non-crystalline In-Zn oxide of metal composition In:Zn = 2:1, O atom (bonded to 4 In at 2.10 to 2.26 Å), defect-free, melt-quenched sample 6
functional: r2SCAN meta-GGA
remark: such values missed their lab check; a learned potential made the glass
¹⁷O quadrupole coupling constant (C_Q): 3.84 MHz
quadrupolar asymmetry: 0.19

SiO2 [P42/mnm], rutile-type structure, in tension along [110], other stresses relaxed
functional: r2SCAN meta-GGA
remark: this method missed its lab check; in r2SCAN an instability sets in before the peak
ideal tensile strength (first maximum of the true stress): 35.8 GPa
normalised ideal strength σid/E: 0.061

reaction Rh(MeCp)(chd)* → Rh(cyclo[CH2CHCHCHCHCH])(MeCp)* + H* on Rh(111) precovered with 7.6 O per nm², 1.57 nm² cell, chd: 1,3-cyclohexadiene
functional: harmonic transition-state theory on optB88-vdW//rev-vdW-DF2
remark: the same calculation in rev-vdW-DF2 missed its lab check on clean surfaces' barriers; includes a transfer of charge that depends on the cell, and is probably overstated; the layer has a lower arrangement that the search missed; the layer rearranges into a higher form than its reference, and a lower one may exist; the search may have missed a lower arrangement of the layer; may be too fast, as any rise to the separated fragments isn't counted
log10 of the forward rate constant in s⁻¹ at 200 °C: 6.1
log10 of the forward rate constant in s⁻¹ at 300 °C: 7.2
log10 of the forward rate constant in s⁻¹ at 400 °C: 8.0

wurtzite aluminum nitride, Cd incorporated on the Al sublattice, charge 0, spin 1/2, about C3v symmetry, nucleus: N with 3 Al at 1.90 Å and 1 Cd at 2.26 Å, with the most spin
functional: HSE06 hybrid DFT
isotropic part of the nitrogen-14 hyperfine tensor: 16.5 MHz
nitrogen-14 anisotropic hyperfine parameter (A∥ − a)/2: 28.2 MHz
¹⁴N quadrupole coupling constant e²qQ/h: 5.19 MHz
η_EFG: 0.00
spin density integrated over the atom's Voronoi cell: 0.581 electrons
Ns↑ − Ns↓ in the atom's PAW sphere: 0.013 electrons

4H-SiC [P63mc], Mg on Si's site next to interstitial O, 4H polytype, charge +1, spin 1/2, on the quasi-cubic site of Si, about C1 symmetry, nucleus: Si with 4 C at 1.86 to 1.88 Å, 1.86 Å from the atom with the most spin, the lower in isotropic coupling's size of 2 such
functional: HSE06 hybrid DFT
remark: the isotropic part lacks core polarization
weakest principal silicon-29 hyperfine coupling: 28.5 MHz
²⁹Si hyperfine parameter A2 (principal values ordered by magnitude): 29.1 MHz
²⁹Si HF tensor principal value Aii (largest in magnitude): 30.5 MHz

clean Si(100)-p(2×2) buckled-dimer surface after addition of 1.7 HF per nm², recoil ejection of SiF from the surface, COM kick to SiF along the outward normal, 3 Si-Si bonds to slab, group's Si at depth 1.50 Å from topmost atom, A_cell = 1.18 nm², T = 0 K
functional: r²SCAN molecular dynamics
remark: not checked against measurements
estimated residual outward kinetic energy of SiF after escape, for a recoil energy of 8.453 eV: 0.35 eV
estimated residual outward kinetic energy of SiF after escape, for a recoil energy of 9.068 eV: 1.17 eV

MoN [Pnma], Be migration by the vacancy mechanism, on Mo's site, paired with a vacancy of Mo, axes b < c < a
functional: r2SCAN meta-GGA
remark: a structure wasn't relaxed in its final electronic state
q_Bader(Be) at the transition state: 1.69 e
magnetic moment of Be at the transition state: 0 Bohr magnetons
relaxation volume ΔV_rel at the transition state: -6.2 Å^3
shortest Be-N interatomic distance at the saddle point: 1.75 angstrom

HCOOH* → CHOH* + O* on Ru(0001) at a MeCp precoverage of 1.9 nm⁻², supercell area of 1.59 nm²
functional: RPBE//rev-vdW-DF2
remark: the clean surface's cell may differ in width
change in apparent activation energy relative to the clean surface, both measured from the gas phase: 0.21 eV

oxidative addition Ir(CH2CHCH2)(CO)2(g) + CH3CH2I(g) → Ir(CH2CHCH2)(C2H5)I(CO)2(g)
functional: ωB97M-V//ωB97X-D3(BJ)
remark: this method missed its lab check on activation energies; backside and radical paths weren't searched
activation enthalpy at 298 K relative to the separated reactants on the singlet surface: 139.5 kJ mol⁻¹

Al2O3/Si(001) stack, O atom (bonded to 3 Al at 1.76 to 1.84 Å; 4.5 Å from the defect's centre; 2.4 Å into the amorphous Al2O3 from the interface) at an O vacancy (charge +2; 4.3 Å into the amorphous Al2O3 from the interface) in a stack
functional: r²SCAN ΔSCF on HSE06 geometries
remark: atoms' shifts narrowly missed their lab check; one small model of the interface; includes a wider rearrangement of the stack; an unsure alignment
O 1s CLS vs. the same atom with the defect absent: 0.99 eV

zircon-type ZrSiO4, defect pair of N incorporated on the O sublattice and La incorporated on the Zr sublattice, charge +1, spin 1/2, about C1 symmetry, nucleus: O with 1 N at 1.37 Å, 1 Si at 1.75 Å and 1 Zr at 2.28 Å, 1.37 Å from the atom with the most spin
functional: r²SCAN on HSE06 geometries
remark: a lower, rearranged state exists; in a test radical the isotropic part was over 25% off the all-electron value
¹⁷O A_iso: -27.1 MHz
uniaxial hyperfine constant b of the oxygen-17 nucleus (A∥ = a + 2b): -25.9 MHz

disilicon dinitride oxide [No. 36], defect pair of F incorporated on the O sublattice and Al incorporated on the Si sublattice, charge state 0
functional: r2SCAN meta-GGA
remark: such values missed their lab check
Si 2p core-electron binding energy shift ΔCEBE referenced to defect-free bulk (initial-state model, mean of 2 atoms at a distance of 3.4 Å from the defect centre): -0.29 eV
initial-state ΔEB(N 1s), defective minus perfect crystal, for a single atom 3.5 Å from the defect centre (lower signed value of 2 site types there): -0.13 eV
initial-state chemical shift of the nitrogen 1s binding energy, referenced to the perfect lattice, for the atom with the higher value of 2 distinct kinds lying 3.5 Å from the centre of the defect: 0.46 eV
Si 2p binding energy shift relative to defect-free bulk in the initial-state approximation (single atom 3.6 Å from the defect centre): -0.26 eV

bare monoclinic HfO2(-111), surface O atom (bonded to 2 Hf, and to Sn of the adsorbate; 0.1 Å above the adsorbate-free surface's top heavy atom) beside intact adsorbed Sn(NMe2)4, coverage 0.76 per nm²
functional: r²SCAN ΔSCF on r²SCAN+rVV10 geometries
remark: its lab check passed, but had no case like this
O 1s binding energy (referenced to the vacuum level of the adsorbate-free surface, calibrated to one measured line): 534.72 eV
O 1s chemical shift referenced to the substrate's own O 1s line: -0.77 eV
initial-state contribution to the substrate-referenced oxygen 1s binding-energy shift: -0.69 eV
ΔBE_final(O 1s) vs. substrate peak: -0.08 eV

gaseous IMe, name: 1,3-dimethylimidazol-2-ylidene
functional: G0W0@ωB97X-D3(BJ)//ωB97X-D3(BJ)
remark: not checked against measurements
vertical ionization energy from occupied level 15 (counted from the HOMO, degenerate levels as one): 22.2 eV
vertical ionization energy from occupied level 16 (counted from the HOMO, degenerate levels as one): 23.0 eV
vertical ionization energy from occupied level 17 (counted from the HOMO, degenerate levels as one): 24.5 eV
vertical ionization energy from occupied level 18 (counted from the HOMO, degenerate levels as one): 28.1 eV
vertical ionization energy from occupied level 19 (counted from the HOMO, degenerate levels as one): 30.9 eV

aqueous cleavage of the Si-O bond of SiF-O at a corner of the cube Si8O12, whose other corners bear H (a cluster model of SiO2) by water, model with 3 extra explicit waters, reacting associatively in pure water
functional: PBE0-D3(BJ)/SMD//B3LYP-D4
remark: this method missed its lab check
Gibbs free energy barrier at 25 °C (largest rise from the reactants or any preceding minimum): 67.5 kJ mol⁻¹
lg(k/s⁻¹) per bond from Eyring theory in pure H2O at 25 °C: 1.0

(111) surface of germanium with one F atop every top-layer Ge atom, etch step Cl2(g) → Cl (on a further Ge) + Cl (on a further Ge), with the surface's Ge-Ge and Ge-Ge parted, and Ge-F formed (the first reaction of Cl2 near the Ge-Ge back bond of (*Ge)GeF3; once the site has reacted with 2 F2), 1.25 nm² supercell
functional: RPBE//r²SCAN+rVV10
remark: r2SCAN+rVV10 missed its lab check on barriers; an adsorbed atom starts beneath the surface; another bond may react more easily
energy barrier from the adsorbed state: 0.85 eV
ETS relative to the separated reactants: 1.43 eV
overall activation energy, taken as the largest climb from any state to a later one: 1.43 eV

pre-reaction complex of the gas-phase protolysis Ta(CH3)3Cl2 + HCOOH → Ta(HCOO)(CH3)2Cl2 + CH4, S = 0
functional: r²SCAN-D4//ωB97X-D3(BJ)
remark: not checked against measurements
enthalpy relative to the separated reactants at 298 K: -36.5 kJ mol⁻¹

Co(CO)3(NO)* → Co(CO)3* + NO* on I-precovered, Si-terminated CoSi2(111) (5.4 I/nm²), supercell area of 1.12 nm²
functional: harmonic transition-state theory on r²SCAN+rVV10//rev-vdW-DF2
remark: the same calculation in rev-vdW-DF2 missed its lab check on clean surfaces' barriers; only an estimate, as no saddle converged; may be too fast, as any rise to the separated fragments isn't counted
log10 of the forward rate constant in s⁻¹ at 200 °C: 0.2
log10 of the forward rate constant in s⁻¹ at 300 °C: 2.2
log10 of the forward rate constant in s⁻¹ at 400 °C: 3.5
decadic logarithm of the reactive sticking coefficient at 300 °C in the absence of blocking by the layer: -11.2

one F atom on free-standing graphene with a six-atom hole (one ring) whose 6 rim atoms each carry one F
functional: r²SCAN+rVV10
remark: the atom probably desorbs more easily than it passes; changing places with one of the sheet's atoms may be far easier; changing places with one of the sheet's atoms is probably far easier
ZPVE correction to the penetration barrier from the adsorption site: -0.03 eV

the aqueous cleavage of the Sn-O bond of Sn(OH)3-OSn(OH)3 (a cluster model of SnO2) by H3PO4, 4 further explicit waters, etchant at 1 mol/L, a path on which the metal first binds the new group
functional: r²SCAN-D4/SMD//B3LYP-D4
remark: this method missed its lab check; rough, as its top isn't a saddle; the metal has fewer neighbors than in many solids, so may react far more easily than its film; the metal may hold too few waters; ωB97M-V's barriers on metals are below measured ones; forms with a further bridge, which can be much lower, were left out
Gibbs free energy barrier at 25 °C (largest rise from the reactants or any preceding minimum): 44.0 kJ mol⁻¹
log10 of the reaction rate per bond in 1/s from the Eyring equation at 25 °C with 1 M etchant: 5.1

bare Mo(110), band of the skeletal bend at C bonded to O and W (mixed with the skeletal bend at W bonded to five C and four Mo; skeletal bend at C bonded to three Mo, O and W; 3 modes per cell) at the reacting site after the step W(CO)6 → W(CO)5* + CO*, 1.1 nm² cell
functional: r²SCAN+rVV10
remark: such values missed their lab check in r2SCAN+rVV10; the product may have lower forms
mean harmonic wavenumber weighted by IR intensity: 510 cm-1

aqueous-phase conversion of [Pb(C2H4NO2)(H2O)3]⁺ to [Pb(C2H4NO2)(OH)(H2O)] with release of H2O and H⁺, ligand, in any protonation state: glycinate
functional: ωB97M-V/C-PCM//B3LYP-D4 with no outer waters and a literature proton hydration energy
remark: the same calculation in ωB97M-V/SMD missed its lab check
acidity constant pK_a at 25 °C: 4.7

2H-tungsten disulfide, W vacancy, spin state with total moment 0 μB for defect charge 0 and 1 μB for defect charge -1
functional: r2SCAN meta-GGA
remark: such values missed their lab check
spectral width of the emission at T = 0 K (e⁻ capture, initial q = 0): 0.07 eV

a single Mn adatom at a close-packed step of Pt(100)
functional: r²SCAN+rVV10
nearest-neighbour distance to Pt at the foot of the step: 2.58 angstrom
qB at the foot of the step: 1.00 e
absolute Hirshfeld spin magnetic moment at the base of the step: 4.47 Bohr magnetons